| compound | space group | case | functional | remark | result |
|---|---|---|---|---|---|
| amorphous SiO2 with 4.1 OH per nm² | - | reaction OH* + tBuCOOH → O2CtBu* + H2O (tBuCOOH = pivalic acid), 1.45 nm² cell | r2SCAN+rVV10 | one patch of a glass that a learned potential made; the saddle covers only part of the step; the slab has a lower form | dTS(H–O) of the bond formed in the reaction 1.47 Å; dTS(Si–O) of the bond formed in the reaction 1.99 Å; O–H separation at the saddle point for the bond that breaks 1.03 Å; Si–O separation at the saddle point for the bond that breaks 1.71 Å; lower limit of the transition-state imaginary frequency 55 cm-1; ΔE_ZPE of the transition state with respect to the isolated reactants 0.04 eV |
| pristine copper (111) substrate | - | C atom (in C2H6N; bonded to 3 H and N; one of 2 alike) of the adsorbed product of the step SiMe3* → SiMe2* + Me* (earlier: SiMe3(NMe2) dissociates at its bond to NMe2), θ = 1.14 nm⁻² | RPBE ΔSCF on r2SCAN+rVV10 geometries | not checked against measurements; the product may have lower forms | C 1s core-level shift vs. C bound to 3 H and N in gas-phase DMATMS after adding the work function of the adsorbate-free surface -1.41 eV |
| a proton bound to O at the 180° domain wall on (010) in polar orthorhombic (Pca21) ZrO2 | - | with the tetragonal pattern kept and the polar layers in register, charge +1, defect at (0.25, 0.75, 0.25) of the non-polar parent's cell, 3-fold O site, one defect per 54 Å² of wall | r2SCAN+rVV10 | the proton changes its anion as the wall passes | shortest H bond length at the most stable site at the domain wall 0.97 Å; Bader charge of H at its most stable site at the domain wall 0.57 e; shortest bond length of H in the energetically favoured domain 0.97 Å; Bader charge on H in the energetically favored domain 0.57 e |
| polar Pca2₁ ZrO2 containing Sc on 6.25% of cation sites together with compensating O-site vacancies on 1.56% of O sites | - | (111) film, equibiaxial strain -3%, one SQS realization (Zr30Sc2O63), lowest unconstrained path found for polarization switching in 32 f.u. | r2SCAN+rVV10 | not checked against measurements; the path passes a structure below both polar states | transition-state energy for polarization switching, relative to the initial polar state 7.2 meV per formula unit |
| amorphous ternary oxide containing indium and zinc in a mole ratio of 1 to 3 | - | Zn atom (bonded to 4 O at 1.87 to 2.03 Å), quenched structure 3, no defects | r2SCAN with semicore states | such values missed their lab check; a learned potential made the glass; the sign means little, as η is near 1 | QCC C_Q for Zn-67 -25.0 MHz |
| RuCl4* + AlH3* -> AlH3Cl* + RuCl3* on Al-terminated RuAl (100) | - | - | RPBE//rev-vdW-DF2 | - | activation energy relative to the separately adsorbed reactants 0.76 eV |
| AlMe2Cl adsorbed on fluorinated rutile SnO2(110), with 4.7 terminal F and 4.7 bridging F per nm² | - | coverage 0.78 per nm², reacted: its Al on 2 F, rearranged, and in the adsorbate 1 Al-C bond opened and 1 C-C bond formed | r2SCAN+rVV10 | electrons probably enter the slab's conduction band, so it's sensitive to the cell and method | q_Bader(adsorbate), summed over its original atoms 1.81 e; adsorption-induced change in vacuum level, ΔE_vac -2.78 eV |
| monoclinic (P21/c) HfO2 with Sc on 6.25% of the cation sites and compensating vacancies on 1.56% of the O sites | - | stress-free, one quasi-random Hf30Sc2O63 cell | r2SCAN+rVV10 | not checked against measurements | theoretical VBM–CBM gap (counting any defect levels) 4.03 eV |
| dissociation of adsorbed CH3CH2CH2CH3 into adsorbed CH3CH2CH2CH2 and H on the Al/Sc-terminated Al3Sc(111) surface | - | - | harmonic transition-state theory on optB88-vdW//rev-vdW-DF2 | the same calculation in rev-vdW-DF2 missed its lab check on barriers | base-10 logarithm of the forward reaction rate constant in s⁻¹ at 200 °C -0.3; base-10 logarithm of the forward reaction rate constant in s⁻¹ at 300 °C 1.9; base-10 logarithm of the forward reaction rate constant in s⁻¹ at 400 °C 3.4; log10 of the reverse reaction rate per site in s⁻¹ at unit coverages and 300 °C 2.9; base-10 logarithm of the reactive sticking coefficient at 300 °C -9.7 |
| bare Mo(110) | - | reaction Mo(CO)6 → Mo(CO)5* + CO* at a full inhibitor layer of trimethylamine (bound by NMe3 → C3H8N* + ½ H2; 3.3 per nm²), 1.54 nm² cell | r2SCAN+rVV10 | - | shorter forming-or-breaking Mo-C distance at the TS 1.99 Å; TS Mo···C distance, longer reacting contact 2.78 Å; Mo–Mo distance at the reaction center in the transition-state structure 2.94 Å |
| the reaction cyclo[CH(CH2CH3)CH2CH2CH2CH2]* → cyclo[C(CH2CH3)CH2CH2CH2CH2]* + H* on Co(0001) | - | - | harmonic transition-state theory on rev-vdW-DF2 | this method missed its lab check on barriers | base-10 logarithm of the forward reaction rate constant in s⁻¹ at 200 °C 1.8; base-10 logarithm of the forward reaction rate constant in s⁻¹ at 300 °C 3.6; base-10 logarithm of the forward reaction rate constant in s⁻¹ at 400 °C 4.8; log10 of the reverse reaction rate per site in s⁻¹ at unit coverages and 300 °C 8.5; base-10 logarithm of the reactive sticking coefficient at 300 °C -6.9 |
| HfNi2Sb | P6_3/mmc | r2SCAN-relaxed structure | LAK + Boltzmann transport with a constant mean free path | not checked against measurements | orbital MR (B ⊥ I, Bλ = 100 T nm, three-axis average) 1.4 %; orbital MR (B ⊥ I, Bλ = 1000 T nm, three-axis average) 33 %; orbital contribution to the longitudinal magnetoresistance at Bλ = 100 T nm, averaged over x, y and z 0.39 %; orbital contribution to the longitudinal magnetoresistance at Bλ = 1000 T nm, averaged over x, y and z 10 % |
| iridium monosilicide (IrSi) | Pnma | isolated 0.42 nm thick (101) slab, atomic layers: 6, termination: Ir on Si (both faces), unrelaxed first interlayer spacing: 0.21 Å, temperature: 300 K, current direction: [10-1] | RPBE on rescaled r2SCAN geometries | not checked against measurements; partly reconstructed from the ideal cut | width-normalized ballistic conductance 2.21 G₀/nm; ballistic conductance per unit cross-sectional area 0.407 ×10¹⁵ S/m²; ballistic conductance per unit area normalised by its bulk value 1.53; bulk-normalized conductivity (CRTA, same τ as bulk) 2.17 |
| ZrCl2 + I⁺ + 2e⁻ channel in the electron ionization of gas-phase ZrCl2I | - | - | B2GP-PLYP-D3(BJ)//ωB97X-D3(BJ) | not checked against measurements; includes a large, rough spin-orbit shift | 0 K thermochemical limit for the reaction 14.17 eV |
| short-circuited Pt(001)/PbTiO3(001)/Pt(001) capacitor with a tetragonal P4mm film | - | 17 cation planes thick, ending in TiO2, fcc Pt strained to fit the film, abrupt single-domain model, with Zr in place of all the outermost cations at its top interface, polarized away from the top interface, planes counted from the interface that the polarization points away from | r2SCAN+rVV10 | not checked against measurements | out-of-plane polar cation–anion displacement in cation layer 7 0.35 Å; out-of-plane polar cation–anion displacement in cation layer 8 0.48 Å; out-of-plane polar cation–anion displacement in cation layer 9 0.35 Å; out-of-plane polar cation–anion displacement in cation layer 10 0.48 Å; out-of-plane polar cation–anion displacement in cation layer 11 0.35 Å; out-of-plane polar cation–anion displacement in cation layer 12 0.48 Å |
| surface reaction CH3CH2OH(ad) → CH2CH2OH(ad) + H(ad) on ethylbenzene-modified Ru(0001) (1.3 molecules nm⁻²) | - | 1.59 nm² cell, PhEt: ethylbenzene | harmonic transition-state theory on rev-vdW-DF2 | this method missed its lab check on clean surfaces' barriers | base-10 logarithm of the forward reaction rate constant in s⁻¹ at 200 °C 4.9; base-10 logarithm of the forward reaction rate constant in s⁻¹ at 300 °C 6.2; base-10 logarithm of the forward reaction rate constant in s⁻¹ at 400 °C 7.1; log10 of the reverse reaction rate per site in s⁻¹ at unit coverages and 300 °C 5.4 |